First-principles data

Sc3Se2S (space group Immm) was studied in r2SCAN, where its elastic constant (C44) equals 36.2 GPa, its elastic constant (C55) equals 80.9 GPa and its elastic constant (C66) equals 33.5 GPa.
Within r2SCAN+U, MnTeO4 (space group P21/c) is found to have a largest spin moment within a sphere of 4.21 μB and a best other order less best altermagnet of -3.3 meV per magnetic atom.
C26H32F2S2 (space group P-1, No. 2) was studied in HSE06, where its calculated least direct gap equals 2.98 eV and its calculated band gap with spin-orbit coupling equals 2.98 eV.
Within r2SCAN+rVV10, Li3PmTm2Te6 (space group C2/m, No. 12) is found to have a nearest neighbours (Li–Te) of 2.97 Å, a nearest neighbours (Tm–Te) of 3.04 Å and a nearest neighbours (Pm–Te) of 3.12 Å.
NaAgSn2Cl6 (space group R3, No. 146) was studied in r2SCAN+rVV10, where its calculated band gap equals 3.61 eV.
Within r2SCAN+rVV10, Cs2Li2SnBr6 (space group C2/m, No. 12) is found to have an electron effective mass of 0.70 electron masses.
Within r2SCAN, AgInGa11 (space group C2/m, No. 12) is found to have a nearest neighbours (Ag–Ga) of 2.61 Å, a nearest neighbours (Ga–Ga) of 2.61 Å and a nearest neighbours (In–Ga) of 3.14 Å.
ordered LaIn0.8Al0.2 (space group P4/mmm, No. 123) was studied in r2SCAN, where its electrons per atom (filled shells, In 5p) equals 1.9, its band centre from the Fermi level (filled shells, In 5p) equals -1.46 eV, its electrons per atom (filled shells, Al 3p) equals 1.9 and its band centre from the Fermi level (filled shells, Al 3p) equals -1.53 eV.
Within r2SCAN+rVV10 shifted to the HSE06 gap, ordered K2NaSb0.5As0.5 (space group P-6m2, No. 187) is found to have a refractive index at long wavelengths of 2.55, an electronic permittivity of 6.51, a refractive index at 589 nm of 3.27, a birefringence at long wavelengths of 0.050, a birefringence at 589 nm of 0.002 and an onset of direct absorption at 1 per μm of 1.05 eV.
AgCu2NiCl6 (space group P-1) was studied in r2SCAN+U, where its states at the Fermi level equals 0.52 per eV per atom.
Within r2SCAN, Hf3CuN (space group Cmcm, No. 63) is found to have a mean interband ε2 from 800 to 2500 nm of 25.
GeVTe3 (space group R-3, No. 148) was studied in HSE06, where its calculated least direct gap equals 0.90 eV.
MnNiGa2 (space group P4/mmm, No. 123) was studied in r2SCAN, where its reflectance (450 nm) equals 44 %, its reflectance (550 nm) equals 49 %, its reflectance (633 nm) equals 50 % and its reflectance (650 nm) equals 49 %.
YCoSi3 (space group I4mm) was studied in r2SCAN, where its nearest neighbours (Co–Si) equals 2.20 Å and its nearest neighbours (Y–Si) equals 2.94 Å.
C16H8Br2O4 (space group C2/c) was studied in r2SCAN+rVV10 shifted to the HSE06 gap, where its refractive index at 589 nm (at 28° from c) equals 1.62, its refractive index at 589 nm (along b) equals 1.90 and its refractive index at 589 nm (at 11° from a) equals 2.05.
Tm2Co3Si5 (space group C2/c, No. 15) was studied in r2SCAN, where its states at the Fermi level equals 0.37 per eV per atom.
Within r2SCAN+rVV10, In2Po5 (space group C2/m, No. 12) is found to have a mean Bader charge (In) of 0.63 e and a mean Bader charge (Po) of -0.25 e.
Within r2SCAN+rVV10, Ba3AlAs3 (space group Pnma, No. 62) is found to have a mean Bader charge (Ba) of 1.30 e, a mean Bader charge (Al) of 1.78 e and a mean Bader charge (As) of -1.89 e.
RbTiBr5 (space group Imm2, No. 44) was studied in r2SCAN+rVV10, where its distance to the next valence band equals 0.14 eV.
Within r2SCAN shifted to the HSE06 gap, NaCaGeO3(OH) (space group P21, No. 4) is found to have an onset of direct absorption at 1 per μm of 5.90 eV, a calculated onset above band gap of 0.26 eV, an onset of direct absorption at 10 per μm of 6.44 eV, a direct absorption at 589 nm of 0.00 per μm and an efficiency of an ideal solar cell 0.5 μm thick by direct absorption of 0.0 %.
Within HSE06, Ce3WN6 (space group Cmc21) is found to have a calculated band gap of 2.46 eV.
Nb2V2W3 (space group C2/m, No. 12) was studied in r2SCAN, where its plasma frequency equals 5.78 eV, its rms Fermi velocity equals 4.66 ×10⁵ m/s, its resistivity times mean free path equals 7.66 ×10⁻¹⁶ Ω m², its lowest plasma frequency equals 4.81 eV, its highest plasma frequency equals 6.74 eV and its resistivity times mean free path along best axis equals 5.64 ×10⁻¹⁶ Ω m².
Within r2SCAN, CeGd3S4 (space group C2/m) is found to have a states at the Fermi level per eV per atom of its element (Ce 5d) of 0.59, a states at the Fermi level per eV per atom of its element (Ce 4f) of 0.80, a states at the Fermi level per eV per atom of its element (Gd 5d) of 0.64, a states at the Fermi level per eV per atom of its element (Gd 4f) of 0.13 and a states at the Fermi level per eV per atom of its element (S 3p) of 0.050.
LiBaGaF6 (space group P312) was studied in r2SCAN, where its energy above hull equals 14 meV/atom, its cohesive energy equals 4.74 eV/atom and its density equals 4.17 g/cm³.
Na3ZrV2Se6 (space group C2/m, No. 12) was studied in r2SCAN, where its magnetic moment equals 0.00 μB per atom.
Na8SnSb4 (space group Fd-3m, No. 227) was studied in r2SCAN+rVV10, where its mean Bader charge (Na) equals 0.81 e, its mean Bader charge (Sn) equals 0.13 e and its mean Bader charge (Sb) equals -1.65 e.
Ba4InIr3O12 (space group C2/m, No. 12) was studied in r2SCAN, where its mean Bader charge (Ba) equals 1.62 e, its mean Bader charge (In) equals 2.03 e, its mean Bader charge (Ir) equals 1.74 e and its mean Bader charge (O) equals -1.14 e.
LaRuGa6 (space group P4/mmm, No. 123) was studied in r2SCAN, where its formation energy equals -0.46 eV per atom.
C17H14N4S (space group P21, No. 4) was studied in r2SCAN+rVV10, where its electron mass (along b) equals 2.9 m_e and its electron mass (at 7° from a) equals 6.7 m_e.
La2Ag2Sn (space group P4/mbm, No. 127) was studied in r2SCAN, where its interband ε2 (0.5 eV) equals 55, its interband ε2 (0.75 eV) equals 38, its interband ε2 (1 eV) equals 39, its interband ε2 (1.25 eV) equals 25, its interband ε2 (1.5 eV) equals 20 and its interband ε2 (2 eV) equals 18.
Within r2SCAN+U, MgTi2O4 (space group P1, No. 1) is found to have a magnetic moment of 0.14 μB per atom.
CrSn2F11 (space group Iba2, No. 45) was studied in r2SCAN+U, where its nearest neighbours (Sn–F) equals 1.89 Å and its nearest neighbours (Cr–F) equals 1.91 Å.